Calculated properties

| Compound | Symmetry | Functional | Real dielectric function ε1(633 nm) | Imaginary dielectric function ε2(633 nm) |
|---|---|---|---|---|
| La5Ni2Si | I4/mcm | DFT-r2SCAN | -3.4 | 22 |
| hcp platinum | No. 194 | DFT-r2SCAN | -20 | 16 |